Simulation summary

barium vanadium sulfide (BaVS₃) (space group P6₃/mmc, No. 194), in the unit cell of BaHfS₃ by PBE → mean distance to the closest neighbouring atom 2.636 Å, mean distance between the vanadium site and the 6 closest atoms 2.430 Å
barium lead titanium oxide BaPbTi₂O₆ (space group Pmm2, No. 25), +4.5% shear deformation between [001] and [010] by PBEsol → mean distance to the closest neighbouring atom 2.029 Å, min. Pb–1NN distance 2.515 Å, maximum first-shell bond length around lead 2.877 Å